First-principles data

According to DFT (r2SCAN), ZrMoGa3 (space group No. 2) has a formation energy of -0.38 eV/atom.
At the DFT (r2SCAN) level, HgGeSb2 (space group No. 122) shows an average volume per atom of 31.6 Å3/atom.
At the r²SCAN+rVV10 level, a nitrogen(IV) oxide(001) slab (space group No. 62) shows a γ_surf of 0.15 J/m^2.
According to DFT (r2SCAN), In4B (space group P2/m) has a theoretical VBM–CBM gap of 0.00 eV.
At the DFT (r2SCAN) level, Zn7Be7Se10S4 (space group No. 143) shows an incompressibility of 75 GPa.
At the r²SCAN+rVV10 level, AgGaSnO2 (space group P-3) shows a formation energy of -1.22 eV/atom.
At the DFT (r2SCAN) level, Sc10ZrO2N10 (space group C2/m) shows a shear modulus G of 148 GPa and an E-modulus of 355 GPa.
According to r²SCAN+rVV10, ErYO2(SeO4) (space group No. 2) (remark: 4f moments left out) has a net magnetization of 0.00 Bohr magnetons per atom.
At the DFT (r2SCAN) level, Au2P2S6 (space group No. 166) shows a formation energy of -0.16 eV/atom.
According to DFT (r2SCAN), Cu3TaSe3S (space group No. 160) has a shear modulus G of 25 GPa and an E-modulus of 62 GPa.
According to DFT (r2SCAN), TaW4C5 (space group No. 160) has an incompressibility of 384 GPa.
According to a learned potential, on a structure that the potential relaxed and DFT didn't, MgB2C2 (space group No. 58) has a V_MLIP (MLIP-relaxed geometry, not DFT-relaxed) of 9.10 Å3/atom, an E_f (MLIP energy and geometry, not DFT-relaxed) of -0.235 eV/atom and a MLIP energy above competing phases (MLIP-relaxed structure, no DFT relaxation) of -133 meV atom⁻¹.